Calculated properties

According to GGA-PBEsol, CsZnSb in P-6m2 has an electron band mass of 0.05 m0.
According to r²SCAN, Cd4ZnSTe4 in Cm has an electron band mass of 0.10 m0.
According to r²SCAN, Cd2Si2PAs3 in C2 has an electron band mass of 0.12 m0.
According to PBEsol+SOC, KGaSiS4 in I-4 (remark: doubtful) has an electron band mass of 1.45 m0.
At the revTPSS level, In2ZnZrN4 in Pm shows an electron band mass of 0.15 m0.
At the optB88-vdW level, BiSnSbTe4 in R3m shows an electron band mass of 0.14 m0.
At the TM level, TiHf2O6 in P-31m (remark: doubtful) shows an electron band mass of 1.46 m0.
At the r²SCAN level, Rb2CuAuO4 in Amm2 shows an electron band mass of 1.66 m0.
According to r²SCAN, SrNb2O6 in C2/m has an electron band mass of 1.15 m0.
According to GGA-PBEsol, InGaAlAs3 in Imm2 has an electron band mass of 0.04 m0.
At the r²SCAN level, GeBiO2I in I4mm shows an electron band mass of 0.31 m0.
According to AM05, Li5Br4F in R-3m has an electron band mass of 0.59 m0.
At the r²SCAN+D3(BJ)-ATM level, Rb3TaTeSePo2 in Cm shows an electron band mass of 0.96 m0.
According to r²SCAN+D3(BJ)-ATM, Rb2NaZrOF5 in I4mm (remark: doubtful) has an electron band mass of 6.05 m0.
According to SCAN+rVV10, InGaSSe in Pm has an electron band mass of 0.16 m0.
According to MGGAC, Cd4Zn2S3Se3 in P3m1 has an electron band mass of 0.18 m0.
According to vdW-DF-C09, ZrW2O8 in P-3m1 has an electron band mass of 0.77 m0.
At the r²SCAN level, KCdIrH6 in F-43m shows an electron band mass of 1.13 m0.
According to DFT-LDA, SnHgSe2 in R3m has an electron band mass of 0.37 m0.
According to WC, Sr2AsCl in R-3m has an electron band mass of 0.25 m0.
At the v2-sregTM level, GaAl2B2N5 in R3m shows an electron band mass of 0.42 m0.
At the MGGAC level, CsAcTeSe in R3m shows an electron band mass of 0.60 m0.
At the r²SCAN level, Mg2Si2PSbAs2 in C2 shows an electron band mass of 0.30 m0.
At the DFT-LDA level, Al2GaN3 in P-3m1 shows an electron band mass of 0.36 m0.
According to r²SCAN, CsLiS in P-6m2 has an electron band mass of 0.36 m0.
At the DFT-LDA level, Al2SiS in I-42d shows an electron band mass of 0.34 m0.
According to mBJ, SnPb3Cl8 in Cm has an electron band mass of 0.77 m0.
According to rSCAN, MgCdPb4S2Se4 in Cm (remark: doubtful) has an electron band mass of 0.23 m0.
According to r²SCAN, InGa2PAs2 in Cm has an electron band mass of 0.06 m0.
At the GGA-PBEsol level, In5AlP3As3 in P3m1 shows an electron band mass of 0.03 m0.
According to vdW-DF-cx, KZrO3 in C2/m has an electron band mass of 1.02 m0.
According to mTASK, Ga2PbBr6 in R3 has an electron band mass of 1.17 m0.